Computed values

Formula; Case; Theory; Remark; Core-level Si 2p3/2 binding energy (from the vacuum level of the adsorbate-free surface, calibrated to one measured line) [eV]
amorphous Al2O3 with 7.2 OH per nm²; "Si atom (in a molecule with no bond to the surface; bonded to N and 3 C) of intact adsorbed SiMe3(NEt2), coverage 0.90 per nm²"; HSE06 ΔSCF on r²SCAN+rVV10 geometries; "its lab check passed, but had no case like this; one small patch, and a learned potential made the glass; the surface is metastable, as it has a lower form"; 105.71